DFT results

Task: estimate the LAK with a full core hole on r2SCAN geometries result for an O atom (of a hydroxyl; neighbours Ga at 1.88 Å (which has 4 O), Zn at 2.04 Å (4 O); H at 0.981 Å; 0.98 Å from the defect) at interstitial H (charge +1; as a hydroxyl; nearest metals Ga at 2.3 Å, Zn at 2.4 Å, Ga at 2.7 Å, Zn at 2.9 Å and Ga at 3.6 Å) in amorphous In-Ga-Zn oxide (In:Ga:Zn = 1:1:2) (1 eV broadening, energy scale calibrated to ZnO's measured peak) (remark: not checked against measurements; a learned potential made the glass).
Answer: peak absorption cross section at the oxygen K edge (1st peak out of 2) 1.50 Mb and X-ray absorption cross-section σ at the 2nd of 2 O K-edge peaks 1.09 Mb

Q: What does HSE06-D3//r2SCAN+rVV10 give for Si$_{2}$Cl$_{6}$ on am-InGaZnO$_{4}$ with a surface OH concentration of 6.9×10¹⁴ cm⁻² (coverage 0.86 per nm², reacted: split into Si2Cl5 (on O) and Cl (on Ga), 1 Si-Cl bond opened) (remark: not checked against measurements; one small patch, and a learned potential made the glass; the surface is metastable, as it has a lower form; other products may be lower)?
A: The reactive adsorption energy relative to the gas-phase molecule (negative = exothermic) is -2.54 eV.